## [Co(C5H7O2)2(H2O)2](aq), octahedral, quartet, ligand bound by 4 carbonyl O; ligand, in any protonation state: acetylacetonate
B3LYP-D4/C-PCM with no outer waters results
distance from the most positive H to its bonded O atom: 0.970 Å
ZPE: 710.4 kJ/mol
cobalt coordination number (CN): 6

## [Co(C6H4O7)(H2O)3]⁻ in aqueous solution, octahedral, singlet, ligand bound by 1 alcohol O and 2 carboxyl O; ligand, in any protonation state: citrate
B3LYP-D4/C-PCM with no outer waters results
distance from the most positive H to its bonded O atom: 0.973 Å
ZPE: 484.7 kJ/mol
cobalt coordination number (CN): 6

## [Cu(C2H3O3)(H2O)](aq), distorted T-shaped, singlet, ligand bound by 1 alcohol OH and 1 carboxyl O, protonated at coordinated alcohol O; ligand, in any protonation state: glycolate
B3LYP-D4/C-PCM with no outer waters results
distance from the most positive H to its bonded O atom: 0.972 Å
ZPE: 211.1 kJ/mol
copper coordination number (CN): 3

## [Ba(NH3)(OH)(H2O)6]⁺(aq), distorted dodecahedral, singlet
B3LYP-D4/C-PCM with no outer waters results
distance from the most positive H to its bonded O atom: 0.970 Å
ZPE: 482.6 kJ/mol
barium coordination number (CN): 8

## dication [Ir(C2H3O2)(H2O)5]²⁺ in water, octahedral, singlet, ligand bound by 1 carboxyl O; ligand, in any protonation state: acetate
B3LYP-D4/C-PCM with no outer waters results
distance from the most positive H to its bonded O atom: 0.975 Å
ZPE: 475.6 kJ/mol
iridium coordination number (CN): 6

## [Cd(CH2N5)2(H2O)4](aq), distorted octahedral, singlet, ligand bound by 2 ring N; ligand, in any protonation state: 5-aminotetrazolate
B3LYP-D4/C-PCM with no outer waters results
distance from the most positive H to its bonded O atom: 0.970 Å
ZPE: 535.5 kJ/mol
cadmium coordination number (CN): 6

## aqueous [Ce(NO3)(H2O)8]³⁺, tricapped trigonal prismatic, singlet, ligand bound by 1 O; ligand, in any protonation state: nitrate
B3LYP-D4/C-PCM with no outer waters results
distance from the most positive H to its bonded O atom: 0.972 Å
ZPE: 558.7 kJ/mol
cerium coordination number (CN): 9

## aqueous [Zn(C10H8N2)(H2O)4]²⁺, octahedral, singlet, ligand bound by 2 ring N; ligand, in any protonation state: 2,2′-bipyridine
B3LYP-D4/C-PCM with no outer waters results
distance from the most positive H to its bonded O atom: 0.972 Å
ZPE: 676.3 kJ/mol
zinc coordination number (CN): 6